crystal & case & method & remark & result \\
\hline
hydroxylated monoclinic HfO2(001), with 7.6 bridging OH per nm² & surface O atom (bonded to 2 Hf, and to Hf of the adsorbate; level with the adsorbate-free surface's top heavy atom) beside reacted HfCp(NMe2)3 (turned into C11H24HfN3 (with H from the slab, on Hf and O)), coverage 0.95 per nm² & r2SCAN on r2SCAN+rVV10 geometries & other products may be lower & Bader charge on O in the ground state -1.30 e; Bader atomic charge q(O) in the core-hole final state, hole charge counted -0.79 e \\
oxygen interstitial (O_i) in amorphous In-Ga oxide with In:Ga = 1:2 & - & DD-PBE0 & a learned potential made the glass; not checked against measurements; it may sooner change its charge at some sites; a lower hop is often missed & standard deviation over sites of the lowest single-hop barrier (charge -2, the spare oxide ion moves on) 0.32 eV \\